compound & symmetry & method & result & observed \\
\hline
TlEuOs₂O₈ & C2/c, #15 & HSE06 hybrid DFT & calculated Eg (direct) 0.38 eV & - \\
HgIn₂NpCl₆ & R3, #146 & r²SCAN+rVV10 shifted to the HSE06 gap & calculated optical absorption onset relative to Eg 0.07 eV; direct optical absorption onset E_onset at 10 μm⁻¹ 2.31 eV; absorption coefficient at 589 nm from direct transitions 0.00 per μm; theoretical maximum power conversion efficiency of a 0.5 μm thick solar cell from direct absorption 16.2 % & - \\
C₁₆H₁₄BrCuN₂O & P1̄, #2 & r²SCAN+rVV10 & V/N 10.1 A^3/atom & - \\
Nb2PdIn & Pmma & r2SCAN meta-GGA & In 5p orbital occupancy per atom 2.2; In 5p-band center vs. EF (occupied states) -3.35 eV & - \\
CaLa₂S₄ & I4̄2d, #122 & HSE06 hybrid DFT & calculated Eg (direct) 3.09 eV; calculated energy gap including spin-orbit interaction 3.05 eV & CaLa2S4 (Th3P4 type, I-43d): band gap = 2.7 eV (powder) \\
Ba₂Pa₂O₇ & Imma, #74 & r²SCAN shifted to the HSE06 gap & direct optical absorption onset E_onset at 1 μm⁻¹ 5.39 eV; calculated optical absorption onset relative to Eg 0.58 eV; direct optical absorption onset E_onset at 10 μm⁻¹ 6.02 eV; absorption coefficient at 589 nm from direct transitions 0.00 per μm; theoretical maximum power conversion efficiency of a 0.5 μm thick solar cell from direct absorption 0.0 % & - \\
BaCo₃(P₂O₇)₂ & P2₁/c, #14 & r²SCAN+U & 44 component of the elastic stiffness tensor in Voigt notation 40.3 GPa; 55 component of the elastic stiffness tensor in Voigt notation 51.3 GPa; 66 component of the elastic stiffness tensor in Voigt notation 48.7 GPa; 15 component of the elastic stiffness tensor in Voigt notation -3.3 GPa; 25 component of the elastic stiffness tensor in Voigt notation 13.4 GPa; 35 component of the elastic stiffness tensor in Voigt notation 3.5 GPa & - \\
C₁₂H₈P₈ & P1̄, #2 & r²SCAN+rVV10 & mean Bader atomic volume of carbon 11.7 Å^3; mean Bader atomic volume of hydrogen 7.0 Å^3; mean Bader atomic volume of phosphorus 22.3 Å^3 & - \\